Simulation summary

In12Pt5 (Cmmm, no. 65) | GGA-PBE | atomic volume: 23.2 A^3/atom
TiCl2F2 (I4/mmm, no. 139) | HSE | theoretical energy gap: 2.60 eV
B19 IrW (001) | GGA-PBE | surface energy: 2.48 J/m²
AgLi3O2 (Iba2, no. 45), neutral Ag monovacancy | r²SCAN | vacancy-induced Δμ_tot: 0.00 μB
Zr2Si2TeS (P4mm) | r2SCAN+rVV10 | net magnetization: 0.00 Bohr magnetons per atom
WSiB (Cmcm, no. 63) | r²SCAN | density: 11.25 g/cm^3 | cohesive energy Ec: 6.37 eV/atom | density of states at the Fermi level: 0.393 per eV per atom
AlTl2F5 (P4/mmm, no. 123) | HSE | theoretical smallest direct band-gap energy Eg,dir: 5.06 eV
In7Rh2Nd (001) (P4/mmm, no. 123) | RPBE | hydrogen adsorption energy calculated with the RPBE functional: 0.14 eV | CH3 adsorption energy (RPBE): 1.10 eV | RPBE-calculated ΔE_ads(H) − ΔE_ads(CH3): -0.96 eV
spinel Ga2MgO4 | r²SCAN | theoretical energy gap: 4.11 eV
CaHBr (P4/nmm) | r²SCAN | density: 3.32 g/cm^3 | formation energy with respect to competing phases: -36 meV per atom | cohesive energy Ec: 3.45 eV/atom; vs measured: density = 3.38 g/cm³ (PbClF type, 298 K)
ThNBr (P4/nmm, no. 129) | r2SCAN+D4 | atomic volume: 21.5 A^3/atom
seligmannite CuPbAsS3 | r2SCAN+rVV10 | largest principal effective mass of holes: 2.83 m₀ | energy separation between the highest and second-highest valence bands at the VBM k-point: 0.22 eV | minimum interband spacing to the next-higher band over near-edge electron states: 0.14 eV | minimum energy spacing between the highest and second-highest valence bands near the band edge: 0.14 eV | absolute CBM offset between spin channels: 0.00 eV | energy separation between the VBM and the opposite-spin valence band edge: 0.00 eV